{"formula": "SnSiGeO6", "sg": "P1", "xc": "MACE-MPA-0 (machine-learned potential)", "v_t (polycrystal) [km/s]": 2.375, "Debye temperature from elastic wave velocities [K]": 315.0}